Computed values

PET-OMat-S (machine-learned potential) predicts that a neutral W vacancy (Vac_W) (site 2 of 2) in orthorhombic VMoW2Se8 (Pmm2) (24-atom cell, from the pure elements) (remark: doubtful: it includes the strain energy of another functional's geometry) has a formation energy of 4.33 eV.

PET-MAD-S 1.6 (machine-learned potential) predicts that a neutral Sc vacancy (V_Sc) (site 2 of 2) in rhombohedral Sc2SeS (R3m) (52-atom cell, from the pure elements) has a formation energy of 1.63 eV.